DFT results

When LiYS2 (R-3m) is calculated with r2SCAN, the total magnetic moment per atom is 0.0 μB per atom.

We ran r2SCAN+rVV10 on InAsO4 (I41/a) and found that its total magnetic moment per atom is 0.0 μB per atom.

We ran r2SCAN+rVV10 on PtCu3 (Pm-3m) and found that its total magnetic moment per atom is 0.0 μB per atom.

When Li3NpO5 (C2/m) is calculated with r2SCAN+rVV10, the total magnetic moment per atom is 0.0 μB per atom.

We ran r2SCAN on AlN (Aem2) and found that its total magnetic moment per atom is 0.0 μB per atom.

We ran r2SCAN+rVV10 on BaTiO3 (Amm2) and found that its total magnetic moment per atom is 0.0 μB per atom.

We ran r2SCAN on Pb2ZnTeO6 (R-3) and found that its total magnetic moment per atom is 0.0 μB per atom.

We ran r2SCAN on YbNiGa (Pnma) and found that its total magnetic moment per atom is 0.0 μB per atom.

When ScTi10As12 (R3m) is calculated with r2SCAN, the total magnetic moment per atom is 0.0 μB per atom.

When TcO3F (Cmc2_1) is calculated with r2SCAN+rVV10, the total magnetic moment per atom is 0.0 μB per atom.

We ran PBE on LaRh3Si (Pm-3m) and found that its total magnetic moment per atom is 0.0 μB per atom.

We ran r2SCAN on NaB5C (P4mm) and found that its total magnetic moment per atom is 0.0 μB per atom.

We ran r2SCAN+rVV10 on Cs3Cu5O4 (C2/m) and found that its total magnetic moment per atom is 0.0 μB per atom.

When ErZn2Si2 (I4/mmm) is calculated with r2SCAN (remark: 4f moments left out), the total magnetic moment per atom is 0.0 μB per atom.

When K2CaRuH6 (Fm-3m) is calculated with r2SCAN+rVV10, the total magnetic moment per atom is 0.0 μB per atom.

When Rb3BrCl2 (P4/mmm) is calculated with r2SCAN+rVV10, the total magnetic moment per atom is 0.0 μB per atom.

When SnICl (Pnma) is calculated with r2SCAN+rVV10, the total magnetic moment per atom is 0.0 μB per atom.

We ran r2SCAN+D4 on Te2SO7 (Pmn2_1) and found that its total magnetic moment per atom is 0.0 μB per atom.

When CsBaP7 (P2_1/m) is calculated with r2SCAN+rVV10, the total magnetic moment per atom is 0.0 μB per atom.

When TlSn2F5 (P21/m) is calculated with optB86b-vdW, the total magnetic moment per atom is 0.0 μB per atom.

We ran r2SCAN+rVV10 on Y2MgTe4 (Fd-3m) and found that its total magnetic moment per atom is 0.0 μB per atom.

We ran r2SCAN on V3Zn2Ga7 (P4/mmm) (remark: the magnetic order is undecided) and found that its total magnetic moment per atom is 0.0 μB per atom.

When Gd2Be2O5 (C2/c) is calculated with r2SCAN, the total magnetic moment per atom is 0.0 μB per atom.

We ran r2SCAN+rVV10 on NaGaTe2 (I-42d) and found that its total magnetic moment per atom is 0.0 μB per atom.